- amorphous Si3N4 with 4.3 NH2 and 4.3 NH per nm², reaction Ru(dmbd)(CO)3 → Ru(dmbd)(CO)2* + CO (Ru(dmbd)(CO)3 = tricarbonyl(2,3-dimethylbutadiene)ruthenium) at a full inhibitor layer of butanal (bound by butanal → C4H8O*; 0.9 per nm²), 1.16 nm² cell, gas at 10 Pa: transition-state theory on optB88-vdW//r²SCAN+rVV10 (remark: not checked against measurements; from a constrained structure, not a true saddle; its edge-sharing tetrahedra may be unusually reactive; one patch of a glass that a learned potential made; the constraint may raise the top; the slab has a lower form; the true top may be higher; with estimated vibrations) Arrhenius activation energy of the reaction from the adsorbed state (250 °C) 1.85 eV, log10 of the rate constant of the reaction from the adsorbed state in s⁻¹ (250 °C) -3.7, log10 of the reaction probability per collision (250 °C) -14.2
- Tl-doped β-Ga2O3 (C2/m, 8.33% of Ga sites substituted, 3.2×10²¹ cm⁻³), dopants: neutral and periodic, site neighbors: 6 O, lattice: undoped r2SCAN, site symmetry: m, SOC: off: r2SCAN (remark: not checked against measurements) shift on doping of the lowest level into which the valence band edge splits -0.291 eV, spectral weight of the lowest level into which the valence band edge splits 11 %, shift on doping of the second-lowest level into which the valence band edge splits -0.007 eV, spectral weight of the second-lowest level into which the valence band edge splits 77 %